Calculated properties

formula & case & theory & remark & result \\
\hline
Mo((CH3)3CN)2(N(CH3)2)2 adsorbed on Mo(110) precovered with 11.4 Si per nm² & supercell area of 1.75 nm² & rev-vdW-DF2 & the surface itself rearranges & net Bader charge of the adsorbate -2.04 e; change in surface work function after adsorption -1.29 eV; maximum harmonic vibrational wavenumber of the adsorbate 3083 cm^-1 \\
Ru(PF2)(PF3)2 adsorbed on the Ru (0001) facet & - & rev-vdW-DF2 & - & net Bader charge of the adsorbate -0.28 e; ΔΦ_ads at an area of 1.59 nm² per adsorbate 0.43 eV; maximum harmonic vibrational wavenumber of the adsorbate 853 cm^-1 \\
SiH2(NEt2)2 adsorbed on Si0.5Ge0.5(100)-(2×1), with one H on each dimer atom & molecular adsorption, coverage 0.41 nm⁻² & r2SCAN+rVV10 & one random arrangement of the alloy & net Bader charge of the adsorbate -0.01 e; ΔE_vac on adsorption -0.20 eV \\
EtCp adsorbed on Si-terminated IrSi(011) (axes b < a < c) & - & rev-vdW-DF2 & - & net Bader charge of the adsorbate -1.13 e; ΔΦ_ads at an area of 1.57 nm² per adsorbate -0.33 eV; maximum harmonic vibrational wavenumber of the adsorbate 3097 cm^-1 \\
1,3-dimethylimidazol-2-ylidene adsorbed on amorphous HfO2 with 6.7 OH per nm² & molecular adsorption, coverage 0.84 nm⁻² & r2SCAN+rVV10 & one small patch, and a learned potential made the glass & net Bader charge of the adsorbate 0.08 e; ΔE_vac on adsorption -0.77 eV \\
Ti(HN(CH3)2)CpN adsorbed on N/Ti-terminated TiN(100) & - & rev-vdW-DF2 & - & net Bader charge of the adsorbate -0.13 e; ΔΦ_ads at an area of 1.34 nm² per adsorbate -0.27 eV; maximum harmonic vibrational wavenumber of the adsorbate 3158 cm^-1 \\
adsorbed H2 on clean CoSi2(111) with a Si–Co–Si triple layer as the outermost layer & molecular adsorption, coverage 0.91 nm⁻² & r2SCAN+rVV10 & at best metastable, as a reacted form is lower in r2SCAN+rVV10 & net Bader charge of the adsorbate -0.01 e; Φ(with adsorbate) − Φ(without adsorbate) -0.01 eV \\
Rh(cyclo[CH2CHCHCHCHCH])(MeCp) adsorbed on Rh(111) & - & rev-vdW-DF2 & - & net Bader charge of the adsorbate -0.29 e; ΔΦ_ads at an area of 1.57 nm² per adsorbate -1.21 eV; maximum harmonic vibrational wavenumber of the adsorbate 3080 cm^-1 \\